Calculated properties

According to r²SCAN, the Mg3P2(1 1 1) surface (Ia-3) (terminated by 3 Mg, with 3 Mg and 3 Mg beneath, from the bulk band edges) has an ionization potential of 4.42 eV.
At the HSE06 level, the (001) surface of SrGeS3 (C2/m) (ending in SrS3 over 2 Ge, from the bulk band edges) shows an ionization potential of 5.66 eV.
At the HSE06 level, the antiperovskite Sr3BiN(2 1 0) surface (terminated by a half layer of SrBi, with Sr2N beneath, from the bulk band edges) shows an ionization potential of 2.88 eV.
At the r2SCAN+rVV10 level, the orthorhombic inverse perovskite Sr3SiO(0 0 1) surface (terminated by 2 Sr, with Sr beneath, from the bulk band edges) shows an ionization potential of 1.89 eV.
According to r²SCAN, the Cd3SiO5(1 0 1) surface (P4/nmm) (terminated by a half layer of Cd, with 2 O beneath, from the bulk band edges) has an ionization potential of 6.30 eV.
According to r²SCAN, the monoclinic AgO(1 1 1) surface (O-terminated, with 2 Ag beneath, from the bulk band edges) has an ionization potential of 5.95 eV.
At the HSE06 level, the (010) surface of KAuO2 (Pmmm) (ending in half a plane of K over AuO2, from the bulk band edges) shows an ionization potential of 3.75 eV.
At the HSE06 level, the (011) surface of SrP2O6 (P21/c) (ending in O over PO2, from the bulk band edges) shows an ionization potential of 9.14 eV.
At the HSE06 level, the Cd4Te3Se(0 0 1) surface (Pmm2) (terminated by a half layer of Cd, with 2 Te beneath, from the bulk band edges) shows an ionization potential of 5.49 eV.
According to r2SCAN+U, the CoSn(BO3)2(0001) surface (R-3) (terminated by a half layer of Co, with BO3 beneath, from the bulk band edges) has an ionization potential of 5.85 eV.
According to r²SCAN, the Li16Ta2ON8(10-17) surface (R-3) (terminated by N (out of LiTaN2), with Li, a half layer of Li, a half layer of Li, N, LiTaN (out of LiTaN2) and 2 Li beneath, from the bulk band edges) has an ionization potential of 4.45 eV.
At the r²SCAN level, the Cu2CdSiS4(1 0 3) surface (I-42m) (S-terminated, with Si beneath, from the bulk band edges) shows an ionization potential of 5.43 eV.
According to r2SCAN+rVV10, the (110) surface of In2Se5 (I4/m) (ending in half a plane of Se over Se and In2Se2, from the bulk band edges) has an ionization potential of 5.96 eV.
According to r²SCAN, the (10-1) surface of NbO2 (P21/c) (ending in O over O and Nb, from the bulk band edges) has an ionization potential of 5.14 eV.
At the HSE06 level, the LaIrO3(0 1 0) surface (Pnma) (terminated by a half layer of Ir, with O beneath, from the bulk band edges) shows an ionization potential of 5.83 eV.
At the HSE06 level, the Au2O3(1 0 1) surface (Fdd2) (AuO-terminated, with O beneath, from the bulk band edges) shows an ionization potential of 7.07 eV.
At the HSE06 level, the La3SbO7(0 0 1) surface (Cmcm) (terminated by 2 O, with LaSb beneath, from the bulk band edges) shows an ionization potential of 6.73 eV.
At the HSE06 level, the GaVO3(10-10) surface (P63/mmc) (GaO2-terminated, with V2O2 beneath, from the bulk band edges) shows an ionization potential of 5.64 eV.
At the r²SCAN level, the (11-20) surface of Ba3LaInO6 (R-3c) (ending in 2 Ba over 2 O, from the bulk band edges) shows an ionization potential of 3.77 eV.
At the r²SCAN level, the IrF4(0 0 1) surface (Fdd2) (terminated by 2 F, with IrF2 beneath, from the bulk band edges) shows an ionization potential of 8.74 eV.
At the HSE06 level, the C4H8CuN4O8(1 0 0) surface (C2/c) (H-terminated, with CN beneath, from the bulk band edges) shows an ionization potential of 7.15 eV.
At the HSE06 level, the Ta3O7F(1 3 1) surface (Cmmm) (terminated by a half layer of OF, with 2 O beneath, from the bulk band edges) shows an ionization potential of 9.35 eV.
At the HSE06 level, the Sr3ZnO4(2 0 1) surface (Cmmm) (O-terminated, with Sr3ZnO2 beneath, from the bulk band edges) shows an ionization potential of 5.14 eV.
At the r²SCAN level, the (110) surface of Ca2Fe7O11 (C2/m) (ending in O over Ca, from the bulk band edges) shows an ionization potential of 3.38 eV.
At the HSE06 level, the (001) surface of BeZnGe2As4 (I-4) (ending in half a plane of As over ZnGe, from the bulk band edges) shows an ionization potential of 5.33 eV.
According to r2SCAN+U, the (001) surface of MnTi2O4 (I41/a) (ending in Mn over 2 O, from the bulk band edges) has an ionization potential of 4.31 eV.
At the r²SCAN level, the CuAlTeS(1 0 1) surface (I212121) (Cu-terminated, with S beneath, from the bulk band edges) shows an ionization potential of 5.16 eV.
According to HSE06, the (100) surface of InAl3As4 (P-43m) (ending in In (out of InAl) over 2 As, from the bulk band edges) has an ionization potential of 4.97 eV.
According to HSE06, the chalcopyrite AgAlS2(1 0 1) surface (Ag-terminated, with S beneath, from the bulk band edges) has an ionization potential of 6.57 eV.
At the HSE06 level, the Hg2Cd2ZnTe5(1 0 0) surface (I-4m2) (Hg2Cd2ZnTe5-terminated, with Hg2Cd2ZnTe5 beneath, from the bulk band edges) shows an ionization potential of 5.43 eV.
At the HSE06 level, the Fe3(PO4)2·8H2O(2 0 -1) surface (C2/m) (terminated by 2 H, with 2 O, 2 H, 2 O and P beneath, from the bulk band edges) shows an ionization potential of 4.78 eV.
According to r²SCAN, the KHTeOF4(0 0 1) surface (P21) (O-terminated, with HF beneath, from the bulk band edges) has an ionization potential of 7.65 eV.